Simulation summary

Formula, Symmetry, Method, Spectral width of the indefinite-permittivity range [eV], Average interband ε₂ between 800 and 2500 nm
La8P3OS4, R-3m, r2SCAN+rVV10, 0.00, 5.7
ScCoIrSi2, I-4m2, r²SCAN, 0.00, 29
La2Rh3Ga5, Ibam, r²SCAN, 0.00, 37
Sr5Zn4In, P4/mmm, r²SCAN, 0.00, 25
Ca3Pd4Si2, C2/m, r²SCAN, 0.47, 28
NbMo, Imma, r²SCAN, 0.00, 44
Ca4RuZn, C2/c, r²SCAN, 0.00, 35
Y3RuAg2, P4/mmm, r²SCAN, 0.00, 26
Rh4ZnAl5, P4/mmm, r²SCAN, 0.00, 33
Mg8Ir2Ag, C2/m, r²SCAN, 0.00, 38
CaLaAg3, Cmcm, r²SCAN, 0.00, 42
SrPtZn2Al, Imm2, r²SCAN, 0.00, 43